Relaxed structures from a DFT study of these cases:
- an N vacancy with added H and F near the interface of Si3N4 on the polar faces of GaN
- an N vacancy near the interface of Si3N4 on the polar faces of GaN

They can include metastable forms and reference structures, such as a clean host or a free molecule. Learned potentials proposed many of the starting structures, and made any amorphous part.

A periodic cell (FGa75H22N145Si50, charge +3), relaxed in r2SCAN:
293
Lattice="11.4786 0 0 -0.4415 11.4701 0 -0.2932 -0.2245 23.9293" pbc="T T T"
H 7.241 10.285 0.033
N 10.159 1.232 0.445
N 0.032 6.63 0.55
N 9.184 4.405 0.692
N 1.686 0.434 0.847
N 6.993 1.966 0.806
N 3.84 2.714 0.842
N 0.762 3.566 0.841
N 6.131 4.982 0.768
N 2.168 8.858 0.832
N 10.538 9.634 0.789
N 4.302 11.093 0.786
N 3.057 5.777 0.876
N 8.304 7.355 0.941
N 5.268 8.081 0.904
N 7.416 10.4 1.021
Ga 8.739 2.499 1.241
Ga 10.134 7.839 1.347
Ga 9.231 10.973 1.308
Ga 6.528 0.273 1.441
Ga 0.402 1.68 1.352
Ga 5.69 3.172 1.402
Ga 10.952 4.875 1.416
Ga 4.753 6.263 1.407
Ga 1.784 7.032 1.359
Ga 0.842 10.183 1.377
Ga 3.373 0.903 1.451
Ga 2.582 4.083 1.46
Ga 7.845 5.559 1.461
Ga 3.916 9.339 1.489
Ga 7 8.613 1.569
N 0.355 1.742 3.338
N 8.797 2.504 3.272
N 10.968 4.833 3.343
N 10.104 7.848 3.325
N 9.22 10.939 3.3
N 6.533 0.197 3.405
N 3.474 0.948 3.407
N 5.653 3.26 3.371
N 2.569 4.001 3.41
N 7.876 5.551 3.395
N 4.814 6.319 3.39
N 1.692 7.093 3.355
N 3.908 9.366 3.416
N 0.815 10.125 3.362
N 7.004 8.612 3.485
Ga 7.013 1.997 3.941
Ga 1.682 0.452 3.97
Ga 10.093 1.239 3.978
Ga 3.899 2.733 4.014
Ga 0.803 3.508 3.984
Ga 9.215 4.263 3.966
Ga 6.097 5.027 4.003
Ga 3.022 5.806 3.962
Ga -0.048 6.601 4.002
Ga 8.353 7.335 4.013
Ga 5.222 8.084 4.045
Ga 2.12 8.864 4.009
Ga 10.532 9.652 3.958
Ga 7.457 10.435 3.991
Ga 4.343 11.16 4.044
N 7.009 1.989 5.931
N 9.22 4.27 5.936
N 3.019 5.804 5.945
N 10.532 9.654 5.94
N 1.688 0.46 5.96
N 10.096 1.224 5.958
N 3.899 2.741 5.978
N 0.808 3.511 5.954
N 6.108 5.028 5.963
N -0.062 6.581 5.969
N 8.342 7.345 6.001
N 5.218 8.097 6
N 2.127 8.878 5.973
N 7.455 10.422 5.965
N 4.343 11.161 6.002
Ga 7.877 5.523 6.514
Ga 6.982 8.647 6.529
Ga 6.555 0.217 6.579
Ga 3.444 0.966 6.604
Ga 0.383 1.732 6.606
Ga 8.765 2.486 6.567
Ga 5.667 3.234 6.568
Ga 2.575 4.021 6.577
Ga 10.985 4.785 6.574
Ga 4.776 6.295 6.572
Ga 1.719 7.087 6.574
Ga 10.131 7.888 6.558
Ga 3.885 9.38 6.594
Ga 0.814 10.16 6.602
Ga 9.22 10.919 6.588
N 8.762 2.498 8.54
N 5.665 3.231 8.538
N 10.993 4.794 8.548
N 7.874 5.551 8.507
N 4.782 6.284 8.54
N 1.716 7.093 8.534
N 6.987 8.636 8.547
N 6.551 0.194 8.564
N 3.45 0.963 8.578
N 0.393 1.728 8.599
N 2.576 4.016 8.552
N 10.111 7.911 8.579
N 3.889 9.362 8.553
N 0.816 10.153 8.597
N 9.218 10.914 8.57
Ga 8.331 7.349 8.805
Ga 9.218 4.289 9.102
Ga 6.108 5.006 9.115
Ga -0.043 6.593 9.116
Ga 5.204 8.073 9.095
Ga 10.095 1.234 9.18
Ga 6.995 1.982 9.167
Ga 3.892 2.748 9.193
Ga 0.838 3.51 9.226
Ga 3.003 5.792 9.172
Ga 2.129 8.863 9.205
Ga 7.456 10.424 9.156
Ga 4.322 11.146 9.162
Ga 1.713 0.45 9.27
Ga 10.55 9.705 9.265
N 9.204 4.356 11.042
N 10.075 1.243 11.131
N 6.118 4.974 11.085
N 3.003 5.789 11.132
N -0.051 6.637 11.052
F 8.271 7.38 11.059
N 5.23 8.021 11.06
N 4.298 11.089 11.12
N 7.005 1.966 11.15
N 3.89 2.757 11.163
N 0.823 3.533 11.235
N 2.141 8.832 11.179
N 7.463 10.393 11.164
N 1.739 0.447 11.278
N 10.568 9.788 11.327
Ga 6.483 0.184 11.725
Ga 8.79 2.545 11.69
Ga 10.974 4.865 11.66
Ga 4.773 6.224 11.692
Ga 6.848 8.709 11.654
Ga 3.909 9.292 11.743
Ga 5.647 3.184 11.773
Ga 7.799 5.384 11.783
Ga 1.718 7.041 11.818
Ga 10.399 8 11.836
Ga 3.512 0.973 11.85
Ga 0.36 1.723 11.861
Ga 2.594 4.041 11.928
Ga 9.145 11.037 11.92
Ga 0.992 10.153 12.036
H 0.197 1.516 13.391
H 3.892 1.142 13.455
N 8.946 2.98 13.532
N 6.146 -0.022 13.556
N 10.811 5.202 13.587
N 8.103 5.79 13.6
N 5.045 6.049 13.578
N 10.026 7.811 13.639
N 6.982 8.233 13.55
N 1.411 7.132 13.732
N 4.063 8.658 13.737
N 5.574 3.126 13.837
N 2.943 4.274 13.793
N 9.037 0.022 13.952
H -0.008 4.519 14.017
H 6.975 9.155 13.992
N 1.577 9.822 13.959
H 6.543 3.353 14.088
Si 9.185 4.577 14.091
H 4.28 9.584 14.142
Si 8.47 7.374 14.18
Si 5.396 7.528 14.242
Si -0.175 6.805 14.305
Si 4.549 4.599 14.361
Si 5.517 1.311 14.544
H 0.448 2.648 14.466
Si 2.375 8.342 14.502
H 9.344 11.02 14.524
Si 8.833 1.773 14.73
Si 6.978 11.284 14.681
N 0.545 3.409 15.142
N 7.237 1.44 15.279
Si 2.174 3.899 15.274
Si 0.89 10.605 15.257
N 1.513 0.811 15.494
N 9.208 4.339 15.747
N 10.664 10.644 15.67
N 3.381 2.725 15.826
N 8.47 7.857 15.84
N 4.641 0.427 15.887
N 10.097 1.849 15.909
N 5.698 7.654 15.903
N 6.609 10.156 15.887
N -0.384 6.782 16.023
N 4.715 4.821 16.075
Si 10.623 3.464 16.192
N 2.809 8.035 16.164
Si -0.109 0.804 16.291
Si 3.01 1.17 16.283
H 9.022 5.098 16.393
N 1.956 5.255 16.39
Si 7.047 8.583 16.481
Si 9.815 7.582 16.92
Si 4.37 7.918 16.924
N 1.285 10.017 16.883
Si 5.262 10.854 16.925
Si 4.543 3.328 16.985
H 6.431 2.054 17.066
Si 3.451 5.382 17.206
Si 0.511 5.74 17.179
Si -0.368 10.197 17.302
N 4.248 9.565 17.524
N 11.08 4.21 17.622
Si 2.502 9.166 17.62
N 5.69 2.338 17.711
H 6.816 6.037 17.84
N 2.581 1.351 17.92
N 10.294 8.916 17.937
N -0.147 0.314 17.999
N 9.394 6.425 18.086
N 4.074 6.684 18.099
N 6.844 0.1 18.155
N 3.493 3.988 18.184
N 7.089 8.759 18.163
H 2.049 0.607 18.347
N 0.605 6.751 18.59
H 8.71 2.144 18.737
Si 7.925 5.98 18.808
Si 2.675 2.721 18.944
Si 7.37 10.36 18.895
N 9.651 2.201 19.114
Si 10.064 3.878 19.072
Si 5.897 1.265 19.157
N 8.361 4.417 19.341
N 2.107 8.847 19.336
Si 10.364 0.681 19.43
Si 10.568 6.505 19.384
N 8.979 10.67 19.498
Si 6.503 8.115 19.745
Si 10.106 9.292 19.656
Si 4.283 6.262 19.84
N 4.976 -0.085 19.947
N 1.309 3.023 19.971
Si 1.608 7.264 19.955
N 3.842 2.278 20.096
N 10.938 4.973 20.08
N 5.431 4.888 20.162
N 2.569 5.854 20.267
N 7.501 6.851 20.255
N 9.894 7.765 20.317
N 4.892 7.914 20.273
N 6.642 9.747 20.324
N 6.414 2.459 20.366
Si 7.123 4.024 20.446
N 2.143 0.317 20.502
Si 1.135 4.647 20.625
N -0.029 9.886 20.594
Si 1.717 10.063 20.591
Si 3.779 0.725 20.799
Si 4.905 3.354 20.759
Si 4.777 9.727 20.815
N 10.991 0.929 21.137
Si 1.132 1.591 21.062
H -0.389 10.698 21.115
Si 8.697 7.366 21.485
H 0.165 8.229 21.524
N 0.704 7.364 21.561
N 3.135 9.873 21.679
Si 7.26 10.092 21.929
N 8.363 0.283 22.145
N 7.364 4.296 22.179
N 0.779 4.827 22.33
N 8.206 8.742 22.328
N 4.517 3.63 22.412
N 9.55 6.022 22.368
N 5.528 10.139 22.41
H 7.557 0.831 22.473
N 4.079 0.935 22.472
Si 9.801 1.256 22.503
N 1.676 2.295 22.542
N 10.122 3.031 22.522
H 5.492 6.117 22.564
Si -0.16 6.234 22.655
Si 8.97 4.392 22.842
Si 5.786 4.72 22.945
Si 3.429 2.401 23.049
Si 0.381 3.348 23.047
Si 4.05 10.824 22.965
H 1.935 8.632 23.739
H 10.172 9.391 23.696
H 5.02 7.914 23.813
H 7.952 7.287 23.858

A periodic cell (FGa75H22N145Si50, charge +3), relaxed in r2SCAN:
293
Lattice="11.4786 0 0 -0.4415 11.4701 0 -0.2932 -0.2245 23.9293" pbc="T T T"
H 7.25 10.294 0.033
N 10.163 1.241 0.446
N 0.036 6.64 0.549
N 9.187 4.414 0.692
N 1.691 0.444 0.848
N 6.998 1.977 0.807
N 3.843 2.724 0.842
N 0.765 3.576 0.84
N 6.135 4.992 0.769
N 2.174 8.868 0.831
N 10.543 9.644 0.788
N 4.306 11.103 0.787
N 3.062 5.787 0.875
N 8.309 7.365 0.941
N 5.273 8.091 0.903
N 7.422 10.411 1.021
Ga 8.744 2.509 1.241
Ga 10.14 7.849 1.346
Ga 9.237 10.983 1.307
Ga 6.533 0.282 1.439
Ga 0.407 1.69 1.351
Ga 5.694 3.182 1.402
Ga 10.956 4.886 1.415
Ga 4.758 6.274 1.406
Ga 1.789 7.042 1.356
Ga 0.847 10.192 1.375
Ga 3.378 0.913 1.451
Ga 2.586 4.094 1.459
Ga 7.849 5.569 1.461
Ga 3.922 9.349 1.488
Ga 7.005 8.623 1.568
N 0.363 1.753 3.338
N 8.803 2.515 3.272
N 10.975 4.844 3.344
N 10.111 7.858 3.324
N 9.227 10.949 3.299
N 6.539 0.208 3.403
N 3.481 0.959 3.408
N 5.66 3.272 3.372
N 2.577 4.013 3.409
N 7.883 5.561 3.395
N 4.822 6.329 3.389
N 1.7 7.103 3.354
N 3.916 9.376 3.414
N 0.822 10.135 3.361
N 7.011 8.622 3.483
Ga 7.02 2.008 3.939
Ga 1.689 0.463 3.968
Ga 10.101 1.249 3.976
Ga 3.906 2.745 4.013
Ga 0.811 3.519 3.983
Ga 9.222 4.274 3.966
Ga 6.104 5.039 4.004
Ga 3.03 5.817 3.962
Ga -0.04 6.612 4.001
Ga 8.36 7.345 4.012
Ga 5.229 8.095 4.043
Ga 2.128 8.875 4.008
Ga 10.54 9.663 3.957
Ga 7.465 10.446 3.988
Ga 4.35 11.17 4.043
N 7.017 2 5.929
N 9.23 4.281 5.939
N 3.031 5.817 5.945
N 10.541 9.665 5.938
N 1.697 0.471 5.957
N 10.105 1.235 5.956
N 3.908 2.755 5.977
N 0.82 3.522 5.954
N 6.118 5.041 5.966
N -0.051 6.593 5.968
N 8.352 7.356 6.001
N 5.228 8.109 5.995
N 2.137 8.889 5.971
N 7.464 10.434 5.961
N 4.351 11.173 6.001
Ga 7.887 5.535 6.515
Ga 6.991 8.659 6.526
Ga 6.564 0.227 6.577
Ga 3.453 0.979 6.6
Ga 0.392 1.744 6.603
Ga 8.773 2.495 6.563
Ga 5.676 3.246 6.566
Ga 2.587 4.035 6.579
Ga 10.997 4.797 6.569
Ga 4.786 6.311 6.575
Ga 1.731 7.099 6.574
Ga 10.141 7.899 6.555
Ga 3.896 9.39 6.594
Ga 0.824 10.171 6.598
Ga 9.228 10.929 6.586
N 8.772 2.507 8.537
N 5.676 3.244 8.537
N 11.01 4.805 8.544
N 7.888 5.562 8.516
N 4.798 6.304 8.545
N 1.732 7.104 8.536
N 6.999 8.647 8.536
N 6.56 0.205 8.56
N 3.457 0.979 8.572
N 0.403 1.741 8.596
N 2.591 4.035 8.556
N 10.124 7.921 8.577
N 3.902 9.371 8.552
N 0.827 10.164 8.592
N 9.225 10.925 8.567
Ga 8.342 7.366 8.805
Ga 9.238 4.294 9.084
Ga 6.113 5.019 9.109
Ga -0.027 6.605 9.109
Ga 5.226 8.094 9.114
Ga 10.106 1.242 9.177
Ga 7.003 1.991 9.162
Ga 3.903 2.76 9.194
Ga 0.855 3.52 9.221
Ga 3.024 5.81 9.182
Ga 2.142 8.877 9.203
Ga 7.462 10.428 9.16
Ga 4.328 11.158 9.154
Ga 1.723 0.461 9.266
Ga 10.561 9.719 9.256
N 9.238 4.358 11.037
N -0.032 6.645 11.048
F 8.322 7.335 11.049
N 10.084 1.255 11.129
N 7.012 1.981 11.148
N 6.14 4.991 11.088
N 3.036 5.812 11.148
N 5.251 8.052 11.072
N 4.295 11.106 11.103
N 3.904 2.773 11.164
N 0.846 3.544 11.236
N 2.146 8.845 11.177
N 7.467 10.41 11.151
N 1.742 0.457 11.268
N 10.574 9.8 11.318
Ga 11.004 4.874 11.647
Ga 6.48 0.195 11.71
Ga 8.794 2.549 11.684
Ga 7.85 5.439 11.664
Ga 4.809 6.257 11.717
Ga 3.914 9.31 11.742
Ga 5.659 3.197 11.778
Ga 1.732 7.057 11.82
Ga 10.401 8.01 11.806
Ga 6.829 8.776 11.783
Ga 3.513 0.985 11.852
Ga 0.371 1.731 11.856
Ga 2.618 4.059 11.928
Ga 9.145 11.043 11.91
Ga 0.997 10.165 12.034
H 3.841 1.136 13.445
H 0.201 1.531 13.387
N 6.113 -0.044 13.532
N 8.93 2.962 13.539
N 10.772 5.217 13.575
N 8.079 5.787 13.615
N 5.141 6.054 13.611
N 10.002 7.794 13.602
N 6.986 8.249 13.562
N 1.393 7.14 13.731
N 4.058 8.657 13.732
N 5.572 3.122 13.847
N 2.95 4.316 13.797
N 9.036 -0.007 13.935
H 7.107 5.6 13.918
H -0.046 4.529 14.019
N 1.575 9.825 13.959
H 6.547 3.313 14.102
Si 9.208 4.535 14.104
H 4.27 9.59 14.127
Si 8.433 7.544 14.175
Si 5.471 7.606 14.224
Si -0.193 6.82 14.303
Si 4.552 4.62 14.374
H 0.445 2.663 14.456
Si 2.378 8.344 14.502
H 9.341 10.985 14.505
Si 5.545 1.289 14.554
Si 6.96 11.187 14.63
Si 8.825 1.716 14.717
N 0.532 3.437 15.12
N 7.237 1.381 15.245
Si 2.168 3.919 15.271
Si 0.893 10.61 15.258
N 1.505 0.819 15.491
N 10.666 10.64 15.672
N 3.362 2.741 15.826
N 9.194 4.342 15.758
N 4.637 0.441 15.888
N 10.095 1.845 15.893
N 5.703 7.652 15.91
N 8.477 7.892 15.853
N 6.586 10.173 15.918
N -0.394 6.791 16.018
N 4.718 4.827 16.086
Si 10.617 3.458 16.193
N 2.808 8.042 16.164
Si -0.114 0.801 16.289
Si 3.005 1.182 16.277
H 9.061 5.128 16.386
N 1.953 5.267 16.391
Si 7.033 8.606 16.474
Si 9.813 7.597 16.928
Si 4.373 7.926 16.918
N 1.291 10.029 16.885
Si 5.266 10.869 16.933
Si 4.532 3.332 16.986
H 6.425 2.059 17.071
Si 3.448 5.392 17.213
Si 0.507 5.749 17.176
Si -0.361 10.201 17.307
N 4.247 9.574 17.526
N 11.076 4.213 17.616
Si 2.507 9.175 17.62
N 5.683 2.346 17.712
H 6.814 6.045 17.84
N 2.582 1.358 17.918
N 10.303 8.922 17.946
N -0.149 0.32 17.997
N 9.393 6.431 18.084
N 4.07 6.695 18.101
N 6.845 0.118 18.169
N 3.486 3.995 18.187
N 7.09 8.768 18.165
H 2.066 0.607 18.35
N 0.602 6.756 18.587
H 8.695 2.15 18.768
Si 7.922 5.989 18.808
Si 2.671 2.727 18.945
Si 7.37 10.368 18.896
N 9.65 2.207 19.11
Si 10.06 3.884 19.071
Si 5.896 1.274 19.163
N 8.359 4.425 19.341
N 2.103 8.855 19.337
Si 10.363 0.688 19.43
Si 10.566 6.512 19.384
N 8.979 10.677 19.502
Si 6.503 8.125 19.742
Si 10.106 9.301 19.662
Si 4.282 6.274 19.841
N 4.973 -0.076 19.951
N 1.304 3.029 19.97
Si 1.606 7.272 19.953
N 3.837 2.287 20.1
N 10.936 4.979 20.076
N 5.429 4.899 20.162
N 2.566 5.861 20.266
N 7.499 6.859 20.256
N 9.892 7.771 20.317
N 4.892 7.924 20.275
N 6.641 9.756 20.326
N 6.41 2.472 20.367
Si 7.119 4.036 20.447
N 2.141 0.324 20.503
Si 1.133 4.654 20.623
N -0.03 9.894 20.603
Si 1.716 10.07 20.594
Si 3.776 0.734 20.801
Si 4.901 3.365 20.759
Si 4.777 9.736 20.816
N 10.989 0.937 21.137
Si 1.13 1.598 21.063
H -0.389 10.708 21.121
Si 8.695 7.373 21.485
H 0.165 8.237 21.523
N 0.703 7.371 21.559
N 3.134 9.881 21.682
Si 7.26 10.1 21.929
N 8.363 0.291 22.148
N 7.365 4.306 22.18
N 0.779 4.835 22.328
N 8.207 8.751 22.328
N 4.517 3.64 22.413
N 9.551 6.03 22.368
N 5.528 10.148 22.412
H 7.559 0.837 22.483
N 4.078 0.944 22.474
Si 9.802 1.264 22.503
N 1.677 2.304 22.542
N 10.122 3.039 22.522
H 5.492 6.127 22.565
Si -0.16 6.242 22.655
Si 8.971 4.401 22.842
Si 5.787 4.73 22.945
Si 3.429 2.41 23.05
Si 0.382 3.357 23.046
Si 4.051 10.833 22.966
H 1.941 8.642 23.737
H 10.177 9.4 23.695
H 5.026 7.925 23.813
H 7.958 7.295 23.859

A periodic cell (FGa75H22N145Si50, charge +2, net moment 1 μB), relaxed in r2SCAN:
293
Lattice="11.4786 0 0 -0.4415 11.4701 0 -0.2932 -0.2245 23.9293" pbc="T T T"
H 7.253 10.29 0.034
N 10.163 1.232 0.45
N 0.036 6.632 0.553
N 9.187 4.406 0.695
N 1.69 0.434 0.85
N 6.997 1.967 0.807
N 3.841 2.715 0.848
N 0.765 3.568 0.845
N 6.135 4.983 0.774
N 2.173 8.859 0.838
N 10.543 9.636 0.791
N 4.305 11.094 0.792
N 3.061 5.778 0.875
N 8.309 7.356 0.941
N 5.271 8.081 0.905
N 7.422 10.403 1.023
Ga 8.743 2.5 1.251
Ga 9.237 10.974 1.318
Ga 6.534 0.274 1.448
Ga 0.407 1.681 1.36
Ga 5.694 3.172 1.41
Ga 10.955 4.877 1.423
Ga 4.757 6.265 1.416
Ga 1.789 7.032 1.367
Ga 10.139 7.842 1.353
Ga 0.847 10.184 1.387
Ga 3.376 0.904 1.46
Ga 2.586 4.087 1.468
Ga 7.849 5.561 1.466
Ga 3.922 9.34 1.497
Ga 7.004 8.614 1.57
N 0.362 1.744 3.343
N 8.803 2.504 3.275
N 10.975 4.835 3.347
N 10.112 7.849 3.324
N 9.227 10.939 3.304
N 6.54 0.197 3.407
N 3.48 0.949 3.413
N 5.659 3.261 3.375
N 2.576 4.005 3.414
N 7.882 5.551 3.394
N 4.821 6.32 3.393
N 1.7 7.093 3.359
N 3.916 9.366 3.421
N 0.822 10.125 3.368
N 7.01 8.613 3.48
Ga 7.02 1.997 3.95
Ga 1.688 0.453 3.982
Ga 10.1 1.238 3.988
Ga 3.905 2.736 4.024
Ga 0.81 3.51 3.995
Ga 9.221 4.264 3.974
Ga 6.105 5.029 4.014
Ga 3.03 5.808 3.977
Ga -0.042 6.603 4.012
Ga 8.36 7.336 4.017
Ga 2.128 8.865 4.02
Ga 10.539 9.651 3.971
Ga 7.464 10.432 4.002
Ga 5.233 8.085 4.057
Ga 4.35 11.16 4.053
N 7.016 1.987 5.931
N 9.229 4.27 5.937
N 10.539 9.651 5.944
N 1.695 0.461 5.965
N 10.104 1.222 5.962
N 3.906 2.745 5.982
N 0.819 3.513 5.96
N 6.118 5.03 5.967
N 3.031 5.807 5.955
N -0.053 6.583 5.971
N 8.353 7.344 5.983
N 5.233 8.098 6.004
N 2.137 8.878 5.979
N 7.465 10.418 5.967
N 4.351 11.162 6.005
Ga 7.891 5.535 6.528
Ga 6.566 0.212 6.588
Ga 3.453 0.968 6.612
Ga 0.39 1.735 6.618
Ga 8.772 2.486 6.574
Ga 5.678 3.236 6.577
Ga 2.585 4.026 6.594
Ga 10.993 4.789 6.582
Ga 4.79 6.299 6.59
Ga 1.726 7.088 6.588
Ga 10.128 7.883 6.58
Ga 7.006 8.636 6.554
Ga 3.899 9.377 6.605
Ga 0.82 10.159 6.612
Ga 9.227 10.915 6.606
N 8.768 2.49 8.536
N 5.672 3.226 8.538
N 11.007 4.797 8.548
N 7.888 5.543 8.499
N 1.729 7.093 8.545
N 7.01 8.63 8.54
N 6.559 0.191 8.562
N 3.456 0.97 8.578
N 0.401 1.735 8.605
N 2.589 4.027 8.567
N 4.801 6.29 8.556
N 10.12 7.907 8.567
N 3.903 9.36 8.559
N 0.828 10.156 8.598
N 9.227 10.911 8.583
Ga 8.342 7.337 8.945
Ga 9.231 4.28 9.109
Ga 6.124 4.998 9.133
Ga -0.038 6.601 9.127
Ga 5.239 8.085 9.114
Ga 10.101 1.233 9.193
Ga 7.002 1.977 9.174
Ga 3.901 2.75 9.207
Ga 0.847 3.519 9.239
Ga 3.022 5.804 9.192
Ga 2.14 8.867 9.212
Ga 7.46 10.415 9.185
Ga 4.329 11.15 9.165
Ga 1.721 0.455 9.279
Ga 10.564 9.7 9.282
F 8.589 8.024 10.944
N 9.224 4.32 11.037
N 10.081 1.255 11.139
N 6.113 4.929 11.095
N -0.042 6.65 11.061
N 5.263 8.05 11.074
N 4.288 11.1 11.113
N 7 1.967 11.152
N 3.887 2.759 11.176
N 0.842 3.554 11.248
N 3.036 5.818 11.168
N 2.147 8.842 11.184
N 7.439 10.447 11.169
N 1.746 0.466 11.271
N 10.628 9.829 11.346
Ga 7.864 5.569 11.621
Ga 4.835 6.239 11.647
Ga 6.474 0.192 11.724
Ga 8.781 2.553 11.696
Ga 10.966 4.876 11.656
Ga 3.919 9.296 11.723
Ga 5.654 3.181 11.768
Ga 1.71 7.057 11.827
Ga 10.375 8.028 11.831
Ga 6.886 8.745 11.764
Ga 3.506 0.977 11.866
Ga 0.365 1.735 11.858
Ga 2.614 4.06 11.929
Ga 9.149 11.036 11.903
Ga 0.995 10.173 12.031
H 0.214 1.536 13.392
H 3.819 1.125 13.454
N 8.917 2.952 13.547
N 6.108 -0.048 13.551
N 10.766 5.201 13.581
H 6.292 5.761 13.602
N 8.046 5.774 13.6
N 5.254 6.004 13.615
N 9.995 7.805 13.635
N 6.979 8.255 13.571
N 1.383 7.128 13.743
N 4.043 8.609 13.734
N 2.96 4.351 13.814
N 9.036 -0.011 13.941
N 5.581 3.103 13.869
H -0.055 4.52 14.009
N 1.59 9.823 13.971
H 6.561 3.322 14.091
Si 9.132 4.565 14.075
H 4.248 9.55 14.116
Si 8.405 7.419 14.152
Si 5.488 7.658 14.236
Si -0.22 6.807 14.297
Si 4.552 4.537 14.414
H 0.45 2.666 14.454
Si 2.356 8.329 14.511
H 9.34 10.975 14.502
Si 5.575 1.282 14.576
Si 6.97 11.172 14.634
Si 8.829 1.715 14.717
N 0.542 3.424 15.136
N 7.247 1.363 15.269
Si 2.16 3.929 15.283
Si 0.899 10.607 15.263
N 1.515 0.816 15.5
N 9.189 4.337 15.74
N 10.671 10.644 15.673
N 3.37 2.752 15.83
N 8.463 7.848 15.848
N 4.644 0.447 15.904
N 10.097 1.844 15.899
N 5.69 7.65 15.918
N 6.588 10.159 15.927
N -0.394 6.78 16.025
N 4.728 4.826 16.108
Si 10.604 3.467 16.176
N 2.803 8.036 16.177
Si -0.11 0.805 16.289
Si 3.013 1.186 16.277
H 9.024 5.115 16.367
N 1.954 5.264 16.41
Si 7.045 8.587 16.47
Si 9.8 7.579 16.914
Si 4.368 7.925 16.929
N 1.286 10.025 16.895
Si 5.27 10.861 16.936
Si 4.534 3.33 17.007
H 6.423 2.055 17.078
Si 3.446 5.389 17.228
Si 0.497 5.746 17.178
Si -0.37 10.195 17.302
N 4.242 9.573 17.534
N 11.068 4.207 17.614
Si 2.502 9.171 17.625
N 5.687 2.343 17.727
H 6.809 6.038 17.848
N 2.585 1.361 17.92
N 10.293 8.914 17.939
N -0.15 0.314 18.001
N 9.391 6.427 18.094
N 4.072 6.691 18.112
N 6.848 0.111 18.176
N 3.486 3.992 18.203
N 7.088 8.759 18.168
H 2.052 0.611 18.335
N 0.6 6.75 18.596
H 8.718 2.137 18.709
Si 7.921 5.981 18.81
Si 7.371 10.358 18.897
Si 2.667 2.722 18.954
N 9.646 2.2 19.119
Si 10.058 3.878 19.065
Si 5.904 1.264 19.17
N 8.354 4.416 19.344
N 2.105 8.846 19.344
Si 10.362 0.681 19.43
Si 10.562 6.506 19.386
N 8.979 10.669 19.505
Si 6.503 8.117 19.743
Si 10.106 9.292 19.654
Si 4.28 6.269 19.85
N 4.974 -0.079 19.958
N 1.297 3.022 19.975
Si 1.603 7.264 19.958
N 3.825 2.286 20.116
N 10.93 4.97 20.079
N 5.427 4.891 20.171
N 2.564 5.855 20.274
N 7.498 6.851 20.261
N 9.893 7.767 20.323
N 4.893 7.917 20.284
N 6.641 9.749 20.329
N 6.405 2.464 20.377
N 2.141 0.317 20.508
Si 7.119 4.027 20.451
Si 1.124 4.647 20.626
N -0.03 9.886 20.599
Si 1.715 10.062 20.596
Si 3.774 0.729 20.807
Si 4.898 3.358 20.767
Si 4.778 9.729 20.821
N 10.988 0.929 21.142
Si 1.128 1.591 21.067
H -0.392 10.698 21.118
Si 8.695 7.367 21.487
H 0.161 8.229 21.528
N 0.702 7.365 21.567
N 3.134 9.875 21.686
Si 7.259 10.092 21.932
N 8.362 0.283 22.154
N 7.365 4.297 22.185
N 0.775 4.827 22.332
N 8.204 8.742 22.332
N 4.516 3.633 22.422
N 9.55 6.024 22.372
N 5.528 10.141 22.416
H 7.561 0.825 22.5
N 4.077 0.936 22.481
Si 9.802 1.256 22.509
N 1.676 2.297 22.546
N 10.122 3.031 22.527
H 5.497 6.119 22.571
Si -0.161 6.236 22.661
Si 8.971 4.393 22.847
Si 5.788 4.721 22.953
Si 4.05 10.825 22.972
Si 3.428 2.403 23.057
Si 0.381 3.349 23.052
H 1.939 8.633 23.745
H 10.179 9.395 23.699
H 5.019 7.914 23.815
H 7.959 7.287 23.859
